DFT results

crystal, case, functional, remark, result
Rh(C2H4)2Cp adsorbed on Rh(100), -, optB88-vdW//rev-vdW-DF2, "the same calculation in rev-vdW-DF2 missed its lab check; an adsorbate's ring lies on the surface, and has nearly left its metal; some starts fell apart, so it may be short-lived", "formation energy (against Rh(C2H4)2Cp(g)) -3.25 eV; formation energy (reference species: Rh(s), CH4(g), H2(g)) 7.11 eV"
a Si vacancy near the interface of SiO2 on 4H-SiC(11-20), "5.3 Å into the 4H-SiC from interface 1, at a site bonded to 4 C, Fermi level at the VBM of 4H-SiC, against Si", r²SCAN, one site in one model; the defect moves or rebonds away from this site; not checked against measurements, formation energy for a defect charge of +2 4.83 eV; formation energy for a defect charge of +1 5.74 eV; formation energy for a defect charge of 0 7.37 eV
V_O near the a-ZrO2/a-Al2O3 interface, "depth 0.6 Å from interface 1 into amorphous ZrO2, site bonded to 3 Zr, E_F at VBM(a-ZrO2), relative to gas-phase O2 molecules", r²SCAN, one site in one model; not converged with the cell's size; not checked against measurements, formation energy for a defect charge of +1 2.64 eV
Ni(cyclo[C(CHCH3)CHCHCHCH])(EtCp) adsorbed on Ni/Si-terminated NiSi(111) precovered with 1.3 (EtCp) per nm², slab area 1.54 × 10⁻¹⁴ cm² per cell, RPBE//rev-vdW-DF2, the same calculation in rev-vdW-DF2 missed its lab check on clean surfaces, "formation energy (reference species: Ni(s), CH4(g), H2(g)) 17.20 eV"
CCCCCHCH ring adsorbed on Si/Ti-terminated Ti5Si3(0001), -, rev-vdW-DF2, this method missed its lab check; the program warned about an electronic state, ΔE_form (ref. CH4(g) and H2(g)) 6.97 eV
interstitial O near the interface of amorphous HfO2 on amorphous InGaZn4O7, "2.4 Å into the amorphous HfO2 from interface 1, bonded to 3 Hf + 1 O at charge +2, bonded to 4 Hf at charge -2, Fermi level at the VBM of amorphous InGaZn4O7, against O2 molecules", r²SCAN, one site in one model; the defect moves or rebonds away from this site; not checked against measurements, formation energy for a defect charge of +2 -0.05 eV; formation energy for a defect charge of 0 0.41 eV
CH3C(O)CC(CH3)O on Co/Si-terminated CoSi2(110), -, r²SCAN+rVV10//rev-vdW-DF2, the same calculation in rev-vdW-DF2 missed its lab check; the surface itself rearranges, E_f [CH4(g)/H2O(g)/H2(g) reference] 4.54 eV
Ni(CH2CHCH2)Cp adsorbed on Al/Ni-terminated NiAl(110) precovered with 3.0 (Cp) per nm², 1.64 nm² cell, rev-vdW-DF2, this method missed its lab check on clean surfaces, formation energy against Ni(CH2CHCH2)Cp(g) -0.54 eV
O-vacancy defect close to the Al2O3 (amorphous)/ZnO(11-20) heterointerface, "depth 3.5 Å in a-Al2O3 from interface 2, 3-fold Al-coordinated site, E_F = E_V(ZnO), O2 molecule as reference", HISS, one site in one model; not converged with the cell's size; not checked against measurements, formation energy for a defect charge of +1 3.01 eV
F at an interstitial site in a-In2O3, "site where it relaxes to a fluoride ion in the -1 charge state, d(F–In) = 2.17, 2.19, 2.59 Å, E_F = E_C, μ_F = ½E(F2)", HSE06 (relaxed in HSE06), a learned potential made the glass; not checked against measurements; one site in one model, energy of formation for charge state -1 -2.53 eV
a-In-Zn-O (In:Zn = 2:1) containing an O_i defect, "at a site where it rests at charge 0 as a peroxide ion, with O bonded to Zn at 2.02 Å, In at 2.31 Å, and O bonded to In at 2.12 Å, Zn at 2.15 Å, Zn at 2.16 Å, Fermi level at the conduction band minimum, against ½O2", r²SCAN, "a learned potential made the glass; not checked against measurements, and a related check on crystals missed; one site in one model; includes a lasting rearrangement of the glass", energy of formation for charge state -2 -0.04 eV
NH2NH on CH2CHCH2-precovered Ru(0001) (2.9 CH2CHCH2/nm²), slab area 1.02 × 10⁻¹⁴ cm² per cell, rev-vdW-DF2, this method missed its lab check on clean surfaces, "ΔE_form (ref. NH3(g) and H2(g)) 0.49 eV; change in adsorbate binding energy from the clean surface (positive = weakened, negative = strengthened) 0.45 eV"